Calculated properties

| formula | space group | case | theory | remark | WF [eV] |
|---|---|---|---|---|---|
| IrRh | Pmmn | (110) slab, 6.6-Å-thick slab | DFT (r2SCAN) | - | 5.22 |
| FePdAl2 | P4/mmm | (110) slab, 6.2-Å-thick slab | DFT (r2SCAN) | doubtful | 4.78 |
| MgNi2Si2 | I4/mmm | (100) surface, 9.5 Å film | DFT (r2SCAN) | - | 4.61 |
| Au5Cu | - | (010) slab, ~8 Å thick ({11-20} of the parent hexagonal lattice), outermost Au replaced by Pd | DFT (r2SCAN) | - | 4.83 |
| Mg5Zr4 | - | (101) slab, thickness ≈ 8 Å, indexed as {103} in the underlying tetragonal cell | DFT (r2SCAN) | - | 3.65 |
| Ti3MoPt | Cmcm | (010) surface, 7.9 Å film | DFT (PBEsol) | - | 3.88 |
| TmAuSn | F-43m | (110) slab, 4.7-Å-thick slab | DFT (r2SCAN) | - | 3.64 |
| Nb | - | (111) film, about 11 Å thick | rev-vdW-DF2 | - | 4.51 |
| Zr2Ir6B | Fm-3m | (111) slab, 13.9-Å-thick slab | DFT (r2SCAN) | - | 5.25 |
| TiSe2 | P6_3/mmc | 2D slab, 3-layer slab | r2SCAN+D3(BJ) | doubtful | 5.51 |
| Sb2AsS2 | - | neutral As vacancy in a sheet, 30-atom cell | hybrid DFT (HSE06) | doubtful | 4.11 |
| SrMgNiGa | R3m | (11-20) slab, 4.2-Å-thick slab | MS-PBEl | - | 3.15 |
| Pt3Cu | R-3m | (11-20) slab, 5.4-Å-thick slab | DFT (PBEsol) | - | 5.33 |
| In3AsS2 | Immm | (010) slab, 11.1-Å-thick slab | hybrid DFT (HSE06) | - | 3.82 |
| CsHg2GaSe4 | - | (001) slab, ca. 9 Å thick, in the ordered crystal's own setting, outermost Hg sites occupied by Cu | hybrid DFT (HSE06) | doubtful: a missing or small moment may come from starting with too little spin, or none | 5.89 |
| RuNiCuAl2 | I4mm | (100) slab, 5.9-Å-thick slab | DFT (r2SCAN) | - | 4.11 |